Computed values

Crystal; Space group; Method; V/N [A^3/atom]
TiHg2Se2S2; Fmm2; PET-OMat-S (machine-learned potential); 28.4